{"compound": "polar Pca2_1 Hf0.5Zr0.5O2(001) slab between the Ti faces of two TiN(111) electrodes shorted together", "system": "8 cation planes thick, ordered alloy, rock-salt TiN strained to fit the film, abrupt single-domain model, polarization counted from cubic fluorite, with Ru in place of the metal of the electrode's first plane at its top interface", "method": "TASK on r2SCAN+rVV10 geometries", "remark": "not checked against measurements", "shift in the average of the top and bottom electron barriers on switching the polarization from down to up [eV]": 1.18}